Computed values

formula & symmetry & system & theory & remark & result & lab value \\
\hline
Ba2ZnSi2O7 & #15 & S substituting for O (S_O) (site 4 of 4), on 1 of 14 sublattice sites & HSE06 & - & theoretical widest gap near the Fermi level 5.198 eV; theoretical gap between filled and empty levels 5.198 eV & - \\
RbAgH2Br4 & #23 & - & PET-MAD-S 1.6+D3(BJ) (machine-learned potential) & - & shear modulus (Hill average) 6.83 GPa; Young's modulus (Hill average) 17.76 GPa; Poisson's ratio (Hill average) 0.300; longitudinal speed of sound in a polycrystal 2.455 km/s; transverse speed of sound in a polycrystal 1.313 km/s; elastic Debye temperature 145.6 K & - \\
Y6Pt13Ga4 & Im-3m & - & PBEsol & - & density of states within about 0.4 eV of the Fermi level 0.378 states/eV per atom & - \\
Ca3WO6 & R-3 & - & LDA & doubtful: it includes the strain energy of another functional's geometry & formation energy -3.30 eV per atom & Ca3WO6 (P21/c): formation enthalpy -2930.5 kJ/mol (298 K) \\
TiNi2 & P63/mmc & Co substituting for Ni (site 1 of 2), 1 in 24 & r2SCAN & - & density of states within about 0.4 eV of the Fermi level 1.284 states/eV per atom & - \\
PdNiCu4 & P4/mmm & (110) surface, 9.4 Å film & WC & doubtful & density of states within about 0.2 eV of the Fermi level 0.503 states/eV per atom & - \\
InSb5Se4Te5 & - & sheet & PBEsol & - & theoretical widest gap near the Fermi level 0.495 eV; theoretical gap between filled and empty levels 0.495 eV & - \\
MgWO4 & I41/a & - & PBEsol & - & electron effective mass 1.54 electron masses & - \\